Relaxed structures from a DFT study of antisite disorder in Ni3Al (Pm-3m); long-range order parameter 0.74, where 1 is ordered and 0 random, begun with parallel moments

They can include metastable forms, forms that only their symmetry keeps from distorting, and reference structures, such as a clean host or a free molecule. Many lattices were held, and may come from another functional. Learned potentials proposed many of the starting structures, and made any amorphous part.

A periodic cell (52 Al and 156 Ni atoms, net moment 29.9 μB), relaxed in PBEsol with the lattice free:
208
Lattice="-0.0004 -10.4977 -7.0206 0.0012 -6.9999 10.5327 -14.2564 0.0005 -0.0013" pbc="T T T"
Ni -14.249 -10.5 -6.972
Al -10.706 -10.507 -6.981
Ni -5.347 -10.5 -5.357
Ni -12.481 -10.508 -5.26
Ni -8.942 -10.502 -5.253
Ni -10.709 -8.721 -5.262
Ni -7.18 -8.722 -5.324
Ni -3.544 -8.74 -5.286
Ni -1.735 -10.504 -5.199
Ni -14.228 -8.762 -5.244
Ni -5.367 -8.688 -3.594
Al -7.232 -6.947 -3.649
Al -3.556 -6.894 -3.648
Ni -12.442 -12.34 -3.5
Ni -8.958 -12.267 -3.52
Ni -5.351 -12.287 -3.544
Ni -1.739 -12.292 -3.509
Al -14.144 -10.601 -3.487
Al -3.64 -10.562 -3.54
Al -10.71 -10.495 -3.525
Al -7.121 -10.49 -3.534
Ni -12.484 -8.718 -3.516
Ni -8.933 -8.727 -3.537
Al -1.69 -8.692 -3.512
Ni -14.223 -6.961 -3.514
Al -10.688 -6.954 -3.533
Ni -14.224 -12.325 -1.766
Ni -10.683 -12.298 -1.789
Ni -7.151 -12.297 -1.774
Ni -12.441 -10.523 -1.776
Ni -8.934 -10.495 -1.797
Ni -5.334 -10.493 -1.774
Ni -1.767 -10.524 -1.814
Ni -14.212 -8.74 -1.771
Ni -10.705 -8.732 -1.79
Ni -7.14 -8.693 -1.798
Ni -3.576 -8.713 -1.826
Ni -12.509 -6.989 -1.775
Ni -8.93 -6.985 -1.777
Al -5.374 -6.98 -1.795
Ni -1.754 -6.97 -1.77
Ni -14.253 -5.277 -1.762
Ni -10.712 -5.255 -1.752
Ni -7.153 -5.292 -1.758
Ni -3.552 -5.27 -1.786
Ni -1.77 -3.505 -1.756
Ni -1.741 -14.01 -1.717
Al -5.321 -13.904 -1.747
Ni -3.54 -12.275 -1.748
Ni -12.526 -3.498 -1.722
Ni -8.946 -3.515 -1.715
Ni -5.294 -3.543 -1.735
Al -14.157 -10.598 -0.06
Al -7.134 -10.503 -0.069
Ni -3.55 -10.504 -0.065
Al -1.759 -8.761 -0.065
Ni -14.198 -13.978 0.003
Al -10.665 -14.048 -0.001
Ni -12.434 -12.303 -0.018
Ni -8.943 -12.242 -0.022
Ni -5.336 -12.239 0.002
Ni -1.753 -12.246 -0.021
Al -10.71 -10.505 -0.035
Ni -8.936 -8.762 -0.044
Ni -12.494 -8.731 -0.037
Ni -5.312 -8.706 -0.045
Ni -14.23 -6.978 -0.041
Al -10.714 -7.002 -0.029
Ni -12.504 -5.269 -0.011
Ni -8.947 -5.259 0.005
Ni -5.358 -5.283 0.009
Ni -1.731 -5.249 -0.006
Al -14.242 -3.514 0.005
Al -10.747 -3.523 0.001
Al -7.14 -3.549 0.032
Al -3.534 -3.539 0.029
Ni -8.963 -1.799 0.031
Ni -5.326 -1.806 0.027
Ni -1.719 -1.768 0.033
Ni -12.513 -1.737 0.028
Al -7.238 -0.077 0.003
Al -3.453 -0.068 0.024
Al -3.532 -13.935 0.129
Al -7.224 -7.004 0.072
Al -3.537 -6.89 0.056
Al -7.222 -13.902 0.182
Ni -14.233 -12.267 1.724
Ni -10.709 -12.258 1.734
Ni -3.534 -12.175 1.736
Ni -12.5 -10.507 1.701
Ni -8.928 -10.484 1.702
Ni -5.287 -10.467 1.679
Ni -1.758 -10.501 1.671
Ni -14.239 -8.751 1.676
Ni -10.731 -8.758 1.707
Ni -7.119 -8.803 1.672
Ni -3.541 -8.746 1.675
Ni -12.53 -7.01 1.704
Ni -8.986 -7.025 1.733
Ni -5.314 -6.985 1.745
Ni -1.713 -6.982 1.701
Ni -7.136 -1.741 1.728
Ni -14.205 -15.764 1.798
Ni -10.713 -15.743 1.791
Ni -7.172 -15.721 1.826
Ni -3.544 -15.732 1.79
Ni -12.485 -14.001 1.752
Ni -8.949 -13.979 1.814
Ni -5.345 -13.955 1.807
Ni -1.721 -13.978 1.753
Ni -7.135 -12.185 1.79
Ni -14.245 -5.255 1.757
Ni -7.144 -5.261 1.774
Ni -10.718 -5.249 1.768
Ni -3.55 -5.236 1.791
Ni -12.479 -3.524 1.787
Ni -8.984 -3.538 1.761
Ni -5.336 -3.54 1.784
Ni -1.722 -3.52 1.766
Ni -14.24 -1.777 1.775
Ni -10.713 -1.794 1.787
Ni -3.542 -1.775 1.757
Al -7.152 -7.115 3.297
Al -10.806 -10.492 3.409
Al -7.018 -10.426 3.431
Al -10.821 -7.038 3.418
Al -3.429 -6.994 3.432
Al -7.229 -3.434 3.357
Ni -12.481 -15.758 3.545
Ni -1.736 -15.758 3.533
Ni -8.936 -15.706 3.529
Al -5.411 -15.66 3.528
Al -14.241 -13.987 3.52
Al -10.731 -13.953 3.53
Ni -7.179 -13.9 3.515
Al -3.438 -13.885 3.511
Ni -12.501 -12.244 3.503
Ni -5.331 -12.194 3.492
Ni -1.735 -12.183 3.497
Ni -8.923 -12.144 3.497
Al -14.253 -10.482 3.481
Al -3.537 -10.447 3.484
Ni -12.515 -8.754 3.49
Ni -8.947 -8.791 3.46
Ni -1.751 -8.758 3.473
Ni -5.292 -8.703 3.483
Al -14.253 -7.008 3.505
Ni -8.918 -5.339 3.537
Ni -12.472 -5.234 3.503
Ni -1.73 -5.237 3.549
Ni -10.69 -3.551 3.523
Ni -14.234 -3.526 3.517
Al -3.461 -3.52 3.463
Ni -5.422 -5.253 3.596
Ni -8.939 -13.913 5.211
Ni -5.352 -13.927 5.193
Ni -7.123 -12.133 5.225
Ni -12.505 -13.975 5.284
Ni -1.732 -13.965 5.275
Ni -10.726 -12.165 5.26
Ni -3.538 -12.156 5.25
Ni 0.001 -12.247 5.278
Ni -12.525 -10.491 5.266
Ni -1.771 -10.471 5.29
Al -8.935 -10.449 5.268
Ni -5.296 -10.433 5.28
Ni -10.772 -8.774 5.274
Ni -7.103 -8.715 5.292
Ni -3.51 -8.715 5.302
Ni -0.005 -8.731 5.286
Al -8.989 -7.173 5.289
Al -5.292 -7.089 5.287
Ni -12.515 -7.01 5.28
Ni -1.747 -6.998 5.317
Ni -10.684 -5.334 5.262
Ni -14.203 -5.233 5.264
Al -7.239 -5.237 5.293
Ni -12.458 -3.535 5.256
Ni -8.912 -3.532 5.254
Ni -3.565 -5.255 5.354
Ni -12.501 -12.246 7.019
Ni -8.93 -12.163 7.016
Ni -5.335 -12.23 6.998
Ni -1.753 -12.221 7.015
Al -14.25 -10.493 7.035
Ni -3.523 -10.49 7.037
Ni -12.522 -8.748 7.043
Ni -14.214 -7.027 7.041
Ni -12.515 -5.251 7.038
Ni -8.898 -5.345 7.043
Ni -5.438 -5.244 7.032
Al -10.818 -10.488 7.116
Al -7.048 -10.491 7.122
Ni -8.943 -8.795 7.096
Ni -5.301 -8.75 7.084
Ni -1.747 -8.747 7.052
Al -10.82 -7.019 7.138
Al -1.601 -5.251 7.051
Al -3.526 -7.057 7.184
Al -7.126 -7.105 7.305
Ni -10.731 -8.758 8.827
Ni -3.534 -8.803 8.821
Ni -14.253 -8.725 8.805
Ni -12.535 -7.005 8.837
Ni -8.973 -7.024 8.84
Ni -1.708 -7.003 8.808
Ni -7.127 -8.831 8.868
Ni -5.316 -7.003 8.913

A periodic cell (52 Al and 156 Ni atoms, net moment 24.2 μB), relaxed in PBEsol with the lattice free:
208
Lattice="-10.5888 -7.0005 -3.5416 -7.0574 3.5046 10.6102 -3.5386 10.5124 -7.0796" pbc="T T T"
Ni -12.374 3.601 -8.858
Ni -10.597 5.293 -8.854
Ni -8.788 6.999 -8.792
Ni -12.365 1.829 -7.074
Al -14.124 3.58 -7.072
Ni -12.379 5.401 -7.058
Al -10.44 7.018 -7.062
Ni -7.031 7.021 -7.055
Ni -5.26 8.729 -7.074
Al -10.609 3.575 -7.048
Ni -8.814 5.288 -7.049
Ni -10.629 -1.803 -5.317
Ni -12.359 0.046 -5.321
Ni -8.853 -0.045 -5.307
Ni -14.103 1.826 -5.313
Ni -10.603 1.813 -5.278
Ni -15.898 3.525 -5.262
Ni -8.828 3.527 -5.266
Ni -12.361 3.594 -5.287
Ni -17.665 5.242 -5.254
Ni -14.148 5.332 -5.258
Ni -10.571 5.313 -5.268
Ni -7.035 5.305 -5.29
Ni -8.784 7.02 -5.269
Ni -5.255 7.027 -5.319
Ni -7.032 8.725 -5.319
Ni -3.51 8.776 -5.32
Ni -5.333 10.48 -5.319
Al -12.307 7.02 -5.213
Al -10.79 -3.514 -3.584
Ni -8.831 -1.878 -3.561
Ni -12.422 -1.739 -3.563
Al -7.086 -0.039 -3.582
Al -14.03 0.141 -3.559
Ni -5.286 1.712 -3.614
Al -3.525 3.496 -3.611
Al -10.603 -6.958 -3.53
Al -10.613 -0.026 -3.544
Ni -8.852 1.728 -3.548
Ni -15.888 1.812 -3.526
Ni -12.333 1.81 -3.531
Al -14.102 3.545 -3.512
Al -10.609 3.542 -3.516
Al -7.047 3.5 -3.549
Ni -15.916 5.261 -3.509
Ni -12.358 5.324 -3.474
Ni -8.831 5.296 -3.518
Ni -5.271 5.279 -3.526
Ni -10.54 7.027 -3.488
Al -7.015 7.027 -3.496
Al -3.501 7.036 -3.535
Ni -8.81 8.735 -3.527
Ni -12.32 8.779 -3.533
Ni -5.262 8.782 -3.526
Al -7.064 10.421 -3.458
Al -14.219 7.042 -3.413
Ni -10.668 -5.199 -1.777
Ni -12.455 -3.468 -1.782
Al -8.848 -3.505 -1.78
Ni -10.628 -1.794 -1.785
Ni -7.054 -1.792 -1.769
Ni -14.159 -1.739 -1.803
Ni -8.834 -0.08 -1.792
Ni -12.398 0.011 -1.755
Ni -5.284 -0.011 -1.814
Ni -10.603 1.727 -1.763
Ni -7.069 1.686 -1.834
Ni -3.543 1.743 -1.808
Ni -15.893 3.546 -1.769
Ni -8.867 3.49 -1.819
Ni -5.278 3.459 -1.808
Ni -1.837 3.489 -1.817
Ni -17.663 5.329 -1.783
Ni -10.597 5.3 -1.765
Ni -3.488 5.269 -1.806
Ni -8.815 7.018 -1.756
Ni -12.329 7.065 -1.753
Ni -14.124 8.803 -1.752
Ni -10.546 8.791 -1.779
Ni -14.14 1.769 -1.742
Ni -12.365 3.527 -1.725
Ni -14.119 5.286 -1.72
Ni -7.062 5.258 -1.75
Ni -15.93 7.032 -1.729
Ni -5.267 7.057 -1.727
Ni -7.052 8.778 -1.715
Ni -8.808 10.524 -1.738
Al -7.195 3.384 -0.151
Al -5.219 5.24 -0.157
Al -3.498 -0.106 -0.124
Ni -1.805 1.705 -0.073
Al -17.628 3.644 -0.08
Ni -12.432 -5.284 0.037
Al -10.806 -3.507 0.012
Ni -8.827 -1.878 0.006
Ni -5.245 -1.757 -0.007
Ni -12.408 -1.692 0
Al -10.588 -0.054 -0.015
Ni -14.193 -0.007 -0.034
Al -7.037 -0.035 -0.012
Ni -15.934 1.74 -0.025
Ni -12.408 1.716 -0.007
Ni -8.842 1.676 -0.036
Ni -5.255 1.744 -0.038
Al -14.154 3.531 0.031
Al -10.607 3.494 -0.002
Ni -3.526 3.492 -0.048
Ni -8.842 5.248 -0.011
Ni -19.425 5.323 0
Ni -15.905 5.339 0.011
Al -14.081 7.039 0.031
Al -10.587 7.037 0.02
Ni -17.699 7.052 -0.017
Al -7.124 7.066 0.003
Ni -15.892 8.713 0.008
Ni -12.324 8.809 0.039
Ni -8.816 8.802 0.023
Ni -7.075 10.546 0.039
Ni -8.835 12.288 0.01
Ni -12.355 5.283 0.055
Al -10.508 10.526 0.099
Al -14.048 -3.428 0.164
Ni -7.032 5.144 1.63
Ni -8.805 -0.059 1.739
Ni -15.954 -0.019 1.734
Ni -12.432 0.001 1.714
Ni -5.175 0.008 1.737
Ni -14.193 1.705 1.737
Ni -10.592 1.703 1.711
Al -3.412 1.728 1.7
Al -17.663 1.765 1.727
Ni -7.045 1.754 1.745
Ni -15.963 3.544 1.747
Ni -8.804 3.452 1.708
Al -5.291 3.477 1.735
Ni -19.357 3.562 1.736
Ni -5.285 6.985 1.684
Ni -12.39 -3.49 1.845
Ni -10.604 -1.832 1.757
Ni -7.004 -1.781 1.779
Ni -14.163 -1.682 1.78
Ni -12.392 3.48 1.797
Ni -14.144 5.285 1.822
Ni -10.58 5.266 1.79
Ni -17.671 5.357 1.753
Ni -15.903 7.043 1.768
Ni -8.822 7.001 1.752
Ni -14.099 8.763 1.831
Ni -10.565 8.8 1.81
Ni -7.052 8.793 1.751
Ni -12.328 10.519 1.816
Ni -8.798 10.55 1.796
Ni -10.585 12.293 1.779
Ni -12.333 7.036 1.853
Al -10.668 -0.093 3.373
Al -6.906 0.021 3.438
Al -10.478 3.459 3.393
Al -7.042 6.887 3.391
Al -14.141 -3.464 3.538
Ni -15.911 -1.739 3.506
Ni -12.41 -1.724 3.536
Al -17.779 -0.11 3.52
Ni -14.118 0.008 3.493
Ni -8.871 1.611 3.537
Ni -15.978 1.693 3.497
Ni -12.345 1.72 3.496
Ni -19.364 1.779 3.502
Ni -5.193 1.813 3.509
Al -14.249 3.394 3.513
Ni -8.803 5.224 3.493
Ni -5.309 5.183 3.512
Ni -15.912 5.296 3.546
Al -12.369 5.251 3.517
Al -10.482 7.094 3.545
Ni -8.749 8.812 3.519
Ni -10.543 10.551 3.535
Al -7.167 3.43 3.596
Al -17.659 3.618 3.609
Al -14.203 7.099 3.57
Ni -12.327 8.821 3.563
Al -15.822 0 5.23
Ni -12.357 3.524 5.228
Ni -10.576 5.205 5.234
Ni -12.337 7.024 5.245
Ni -15.9 -3.451 5.299
Ni -17.667 -1.757 5.265
Ni -14.105 -1.727 5.317
Al -8.775 -0.091 5.305
Ni -12.308 0.006 5.269
Ni -14.078 1.715 5.288
Ni -7.06 1.69 5.323
Ni -8.859 3.449 5.328
Ni -5.323 3.477 5.322
Ni -14.153 5.25 5.252
Ni -7.082 5.192 5.295
Ni -8.78 6.98 5.257
Ni -10.531 8.809 5.287
Al -10.678 1.821 5.362
Ni -8.855 1.676 7.042
Ni -8.858 5.175 7.041
Ni -15.885 -1.642 7.062
Al -13.919 0.005 7.079
Ni -12.324 1.78 7.105
Ni -10.595 3.514 7.1
Ni -7.057 3.47 7.068
Al -10.657 -0.095 7.207
Ni -10.565 1.724 8.815
Ni -8.812 3.47 8.772

A periodic cell (52 Al and 156 Ni atoms, net moment 26.2 μB), relaxed in PBEsol with the lattice free:
208
Lattice="-3.5156 10.508 -0.0059 -0.0023 0.007 -14.2074 -14.0812 -3.5088 -0.0006" pbc="T T T"
Ni -12.392 -1.783 -14.199
Ni -8.858 -1.708 -14.188
Al -3.383 -0.11 -14.205
Ni -12.348 1.815 -14.165
Ni -1.693 1.78 -14.195
Ni -14.08 3.583 -14.174
Al -14.105 7.022 -14.209
Al -10.58 7.041 -14.206
Al -7.049 -0.102 -14.106
Al -13.982 0.028 -14.142
Al -10.71 0.018 -14.091
Al -3.48 3.626 -14.093
Ni -5.215 -0.02 -12.485
Ni -3.449 1.741 -12.477
Ni -7.018 1.793 -12.49
Ni -5.281 3.508 -12.47
Ni -12.371 3.556 -12.457
Al -14.094 -1.804 -12.374
Ni -10.624 -1.757 -12.404
Ni -12.414 0.012 -12.358
Ni -8.836 0.038 -12.429
Ni -1.705 -0.049 -12.413
Ni -14.083 1.81 -12.416
Ni -10.582 1.848 -12.416
Ni -15.814 3.51 -12.447
Al -8.751 3.501 -12.356
Ni -1.677 3.521 -12.398
Ni -10.573 5.226 -12.438
Ni -7.029 5.212 -12.431
Ni -14.093 5.288 -12.433
Ni -3.496 5.294 -12.405
Ni -15.912 6.978 -12.422
Ni -12.339 7.041 -12.419
Ni -8.805 6.963 -12.436
Ni -5.28 6.971 -12.431
Ni -10.555 8.735 -12.408
Ni -7.029 8.701 -12.432
Ni -3.525 8.705 -12.435
Al -10.637 0.026 -10.708
Al -6.953 0.023 -10.749
Al -3.51 -0.012 -10.654
Ni -5.255 1.769 -10.703
Al -3.498 3.5 -10.682
Ni -5.29 5.223 -10.652
Al -7.048 6.954 -10.659
Ni -8.776 8.73 -10.663
Ni -12.397 -1.769 -10.616
Ni -8.801 -1.666 -10.646
Ni -8.796 1.737 -10.638
Ni -1.718 1.731 -10.625
Ni -12.348 1.779 -10.632
Al -14.076 3.543 -10.643
Al -10.748 3.53 -10.637
Ni -6.979 3.487 -10.627
Ni -15.838 5.235 -10.643
Ni -8.809 5.201 -10.64
Ni -12.351 5.313 -10.646
Ni -1.772 5.296 -10.637
Al -14.113 7.033 -10.643
Al -10.551 7.005 -10.641
Al -3.534 7.012 -10.633
Ni -5.311 8.708 -10.648
Al -3.537 10.378 -10.55
Al -14.108 0.087 -10.52
Ni -10.576 -1.722 -8.886
Ni -7.009 -1.71 -8.871
Ni -12.305 0.014 -8.865
Ni -5.271 -0.006 -8.868
Ni -1.776 -0.031 -8.85
Ni -6.985 1.742 -8.89
Ni -3.529 1.745 -8.887
Ni -14.098 1.83 -8.87
Ni -15.851 3.511 -8.862
Al -8.787 3.495 -8.881
Ni -5.26 3.494 -8.879
Ni -1.804 3.522 -8.874
Ni -14.077 5.278 -8.864
Ni -10.571 5.267 -8.877
Ni -3.536 5.263 -8.871
Ni -15.869 6.977 -8.853
Ni -8.766 6.979 -8.852
Ni -5.317 6.98 -8.85
Ni -12.318 7.057 -8.886
Ni -7.049 8.715 -8.864
Ni -14.104 -1.784 -8.843
Ni -10.575 1.765 -8.842
Ni -12.328 3.55 -8.83
Ni -7.021 5.216 -8.849
Ni -3.544 8.71 -8.841
Al -8.781 0.006 -8.747
Al -14.099 0.093 -7.219
Ni -12.311 1.788 -7.152
Ni -3.547 10.442 -7.152
Ni -12.347 -1.757 -7.147
Ni -8.793 -1.744 -7.072
Ni -10.597 -0.034 -7.122
Ni -7 0.002 -7.062
Al -3.504 -0.011 -7.106
Ni -5.275 1.716 -7.085
Ni -1.759 1.741 -7.135
Ni -8.743 1.788 -7.102
Al -14.085 3.546 -7.087
Al -3.535 3.5 -7.085
Ni -10.545 3.574 -7.115
Ni -8.767 5.239 -7.088
Ni -15.866 5.262 -7.103
Ni -12.286 5.294 -7.109
Ni -5.293 5.269 -7.078
Ni -1.777 5.279 -7.1
Al -14.081 7.024 -7.128
Al -10.539 7.023 -7.121
Ni -7.056 6.978 -7.084
Al -3.528 6.994 -7.089
Ni -5.307 8.715 -7.101
Ni -8.778 8.752 -7.105
Al -6.947 3.491 -7.016
Al -14.102 -1.866 -5.454
Al -10.558 1.772 -5.501
Ni -10.598 -1.77 -5.369
Ni -12.351 -0.022 -5.422
Ni -8.829 -0.018 -5.373
Ni -14.044 1.79 -5.369
Ni -1.687 3.514 -5.359
Ni -12.256 3.565 -5.358
Ni -14.067 5.315 -5.372
Ni -15.885 6.965 -5.362
Ni -5.241 -0.001 -5.341
Ni -1.757 -0.048 -5.339
Ni -7.044 1.736 -5.305
Ni -3.488 1.742 -5.331
Ni -15.841 3.501 -5.337
Ni -8.817 3.519 -5.292
Ni -5.301 3.487 -5.291
Ni -10.538 5.296 -5.334
Ni -7.039 5.266 -5.293
Ni -3.504 5.258 -5.322
Ni -12.291 7.032 -5.322
Ni -8.776 7.012 -5.316
Ni -5.316 6.986 -5.32
Ni -7.042 8.712 -5.326
Ni -3.535 8.744 -5.348
Ni -10.533 8.754 -5.341
Al -13.96 0.022 -3.659
Al -3.566 3.497 -3.652
Al -14.043 3.625 -3.693
Ni -12.405 -1.808 -3.579
Ni -8.794 -1.704 -3.572
Al -10.695 -0.092 -3.613
Al -6.953 -0.006 -3.627
Ni -8.865 1.698 -3.573
Ni -12.275 1.798 -3.609
Ni -1.7 1.774 -3.585
Ni -7.07 3.482 -3.561
Ni -5.309 5.244 -3.558
Ni -15.836 5.254 -3.576
Ni -12.288 5.339 -3.576
Ni -8.788 5.285 -3.554
Al -14.095 7.033 -3.566
Ni -10.539 7.039 -3.58
Ni -7.04 6.996 -3.562
Al -3.495 6.973 -3.568
Ni -8.773 8.726 -3.56
Ni -5.308 8.708 -3.557
Al -3.514 0.012 -3.548
Ni -15.735 1.698 -3.549
Ni -5.282 1.751 -3.519
Al -10.564 3.58 -3.494
Al -3.543 10.4 -3.482
Ni -14.08 -1.743 -1.787
Ni -10.614 -1.711 -1.768
Ni -7.044 -1.715 -1.804
Ni -12.388 0.008 -1.787
Al -8.845 -0.008 -1.776
Ni -1.771 0 -1.796
Ni -10.615 1.699 -1.781
Ni -7.05 1.693 -1.758
Al -1.75 3.446 -1.8
Ni -15.783 3.498 -1.81
Ni -8.81 3.468 -1.826
Ni -5.28 3.495 -1.776
Ni -12.335 3.597 -1.813
Ni -3.48 5.195 -1.814
Ni -14.079 5.268 -1.785
Ni -10.555 5.341 -1.801
Ni -7.056 5.264 -1.848
Ni -15.843 6.989 -1.786
Ni -8.798 7.015 -1.823
Ni -5.288 6.965 -1.819
Ni -12.323 7.068 -1.805
Ni -7.025 8.708 -1.809
Ni -3.518 8.679 -1.798
Ni -5.249 -0.024 -1.722
Ni -3.501 1.788 -1.736
Al -13.959 1.913 -1.742
Al -10.629 3.525 -0.099
Al -7.054 3.595 -0.124
Al -3.535 10.387 -0.096
Ni -15.737 1.718 -0.029
Al -5.241 1.735 -0.007
Ni -8.827 1.761 -0.007
Ni -15.821 5.222 -0.016
Ni -8.834 5.218 -0.02
Ni -12.338 5.294 -0.01
Ni -5.267 5.269 -0.028
Al -7.052 6.957 -0.013
Al -3.471 6.954 -0.027
Ni -8.776 8.711 -0.005
Ni -5.254 8.658 -0.018
